Computed values

According to LAK, the yttrium scandium gallium carbide YSc2GaC (P4/mmm, no. 123) (remark: doubtful: it includes the strain energy of another functional's geometry) has a formation energy per atom of -0.67 eV per atom.
At the DFT-r2SCAN level, full-Heusler MnCo2Al (remark: doubtful: the average over energy may be far from the value at the Fermi level itself, and can even change the other way) shows a mean density of states in a window of roughly ±0.4 eV centred on E_F of 0.770 states/eV per atom.
At the rev-vdW-DF2 level, VOCl2 (C2/m) (on the lattice of NbOCl2) shows a mean density of states in a window of roughly ±0.4 eV centred on E_F of 0.391 states/eV per atom, a spin polarisation of the electronic states near the Fermi level of 96.10 % and a largest atomic spin magnetic moment of 1.082 Bohr magnetons.
According to DFT-r2SCAN, PdTeSe (P-3m1) (remark: doubtful: it includes the strain energy of another functional's geometry) has a formation energy per atom of -0.30 eV per atom.